Computed values

In at the coincidence interface of Ru(0001) with Al-terminated α-Al2O3(0001), areal solute density 1/0.76 nm⁻², commensurate 3:1 surface cells, θ = 30°, ε(Al2O3) = -1.6%, -1.6% by DFT (PBEsol) (remark: the same calculation in r2SCAN missed its lab check; an idealized interface, with no sites tried inside the Al2O3; the cell's two interfaces act on each other across the thin layer; a lower structure may exist; a lower, rearranged form isn't counted) -> Δ(2γ_int) per solute atom in the Rice-Wang model, solute on the Ru fracture surface (negative = embrittling) -2.71 eV
vapor-phase exchange reaction [Ni(acac)2] + SiH2I2 → [Ni(acac)I] + SiH2IOC(CH3)(CHC(CH3)(O)), acac: acetylacetonate by PBE0-D3(BJ)//ωB97X-D3(BJ) (remark: not checked against measurements; a ground state's spin is unsure) -> 298 K reaction enthalpy 11.5 kJ/mol
Ru(cyclo[CCHCHCHCH]) adsorbed on Ru/Si-terminated CsCl-type RuSi(110) precovered with 14.4 Si per nm², supercell area of 0.97 nm² by rev-vdW-DF2 (remark: the surface itself rearranges; the layer rearranges into a higher form than its reference, and a lower one may exist; an adsorbed state may be short-lived) -> shortest Ru-Si distance (adsorbate Ru, surface Si) 2.36 Å, shortest C-Si distance (adsorbate C, surface Si) 1.89 Å, longest ruthenium-carbon bond length in the adsorbate 2.32 Å, longest C–C bond in the adsorbed species 1.46 Å
interstitial H in the near-interface region of the Al2O3/Al0.25Ga0.75N(0001) system, 4.8 Å into a-Al2O3 from interface 1, Ga-face Al0.25Ga0.75N(0001)/a-Al2O3, bonded to 1 O for q = +1, to 1 Al for q = -1, EF = VBM of Al0.25Ga0.75N, relative to H2 molecules by HSE06 hybrid DFT (remark: one site in one model; not checked against measurements) -> ΔHf (q = +1) -2.71 eV, ΔHf (q = -1) 3.82 eV
(2×1) oxygen-covered W(110) surface at half-monolayer coverage in threefold sites, reaction NH3 → NH2* + H* (dissociative adsorption), 1.13 nm² supercell by RPBE//r2SCAN+rVV10 (remark: r2SCAN+rVV10 missed its lab check on barriers) -> activation barrier from the adsorbed state 1.21 eV, ETS − E(separated reactants) 0.68 eV, reverse reaction barrier 1.50 eV
Eu-substituted Pbca Hf0.5Zr0.5O2 (antipolar orthorhombic), Eu/(all cations) = 18.8%, compensating O vacancy site fraction = 4.69%, zero external stress, random alloy modelled by one Hf13Zr13Eu6O61 SQS by r2SCAN meta-GGA (remark: not checked against measurements; the antipolar phase is strongly distorted; a more distorted form of the stress-free antipolar phase is lower) -> minimum pseudocubic lattice parameter 5.130 Å, length of the middle pseudocubic axis 5.171 Å, longest pseudocubic lattice parameter 5.255 Å
aqueous conversion of [Ce(C2H4O7P2)(H2O)4]⁻ (capped trigonal prismatic, doublet, ligand bound by 3 phosphoryl O, protonated at alcohol O) to [Ce(C2H5O7P2)(OH)(H2O)4]⁻ (capped trigonal prismatic, doublet, ligand bound by 2 phosphoryl O, protonated at alcohol O and phosphoryl O), balanced by liquid water; ligand, in any protonation state: 1-hydroxyethane-1,1-diphosphonate by ωB97M-V/SMD//B3LYP-D4 with 12 explicit outer waters and a learned potential's vibrations (remark: not checked against measurements; unsure by about 10 kJ/mol) -> standard free energy change ΔG° at 25 °C 19.0 kJ/mol
AlAs in F-43m, Si on Al's site at the Al core of the 30° Shockley partial, Burgers vector 1/6⟨112⟩, line along ⟨110⟩, glide plane (111), core structure: glide set, with its core atoms paired along the line, one defect per 16.1 Å of line by HSE06 on r2SCAN geometries (remark: the same calculation in r2SCAN missed its lab check in Si; includes the potential of a charged line, which depends on the cell) -> defect–dislocation binding energy for q = +1, positive for attraction 1.07 eV
Zn4SeS3 in P-43m, Au on Zn's site, an ordered alloy by DD-RSH-CAM (remark: this method missed its lab check) -> most positive stable charge state 1 e, lowest stable net charge -1 e
clean Ni(111), ordered monolayer of the phosphonic acid C12H11O3P (R-PO(OH)2 → RPO3H* + ½ H2, R = biphenyl-4-yl), 4.81 molecules/nm², 2 per cell by BEEF-vdW on rev-vdW-DF2 geometries (remark: not checked against measurements) -> energy of reaction per attached molecule starting from the unfunctionalised substrate and the gas (negative if downhill) -1.10 eV, bare-surface work function Φ0 5.27 eV
Mn-decorated Σ9 (221)[1-10] symmetric tilt grain boundary in bcc Mo, number of solute atoms per unit GB area = 1.12 nm⁻² by DFT (PBEsol) (remark: the same calculation in r2SCAN missed its lab check) -> minimum segregation energy over all sites, relative to the most stable bulk Mo site (negative if bound) -1.42 eV
wurtzite AlN, defect pair of a sulfur atom occupying a nitrogen lattice site and a germanium atom occupying an aluminum lattice site, charge -2, atom: S with 3 Al at 2.20 to 2.25 Å and 1 Ge at 2.32 Å, part of the defect by r2SCAN ΔSCF (remark: such values missed their lab check, which had only other elements) -> S 2p XPS chemical shift vs. S on the N site (q = +1) -1.38 eV, initial-state contribution to the S 2p core-level shift relative to substitutional S on the N site in charge state +1 -1.02 eV, final-state contribution to the S 2p core-level shift relative to S on the N site in charge state +1 -0.36 eV
one Nb atom filling a single Si vacancy 2.6 Å beneath the Si/Ti-terminated (0001) facet of Ti5Si3 by BEEF-vdW on rescaled rev-vdW-DF2 geometries (remark: the same calculation in rev-vdW-DF2 missed its lab check on pure metals) -> ΔE_sub (Nb from Nb(s), Si to Si(s)) 3.04 eV, energy of the impurity at this site relative to the same kind of site 5.1 Å deep (negative means more stable here) -0.33 eV
hydroxylated bixbyite In2O3(111), with 3.4 bridging OH per nm², C atom (in C2H6InO3; bonded to 2 H, O and In) of the adsorbed product of the step O-InMe2* + O3 → O-InMe(CH2-OOOH)* (earlier: InMe3 binds at O-H and loses Me as CH4), coverage 0.56 per nm² by r2SCAN ΔSCF on r2SCAN+rVV10 geometries (remark: not checked against measurements; the product may have lower forms) -> C 1s BE shift relative to C coordinated to 3 H and one In in trimethylindium (TMI) vapor 0.49 eV, initial-state C 1s chemical shift relative to C bonded to 3 H and In in gaseous trimethylindium (InMe3) 1.70 eV, final-state effect in the C 1s core-level binding energy shift with respect to C coordinated to 3 H and In in gas-phase TMIn -1.21 eV
Ru in P6_3/mmc, no. 194, ordered alloy formed by replacing 1 out of every 16 Ru atoms with Mn, neutral Ru15Mn supercell, space group P-6m2, uniaxial tension along [0001], all other stress components relaxed by DFT (PBEsol) -> true stress at 11.1% elongation 41.3 GPa, true stress at 12.5% elongation 40.7 GPa, true stress at 15% elongation 39.3 GPa
adsorbed CHOH splitting into adsorbed CH and OH on tetragonal MoSi2(110) with Mo/Si termination by optB88-vdW//rev-vdW-DF2 (remark: the same calculation in rev-vdW-DF2 missed its lab check) -> reaction barrier measured from the adsorbed reactant 0.09 eV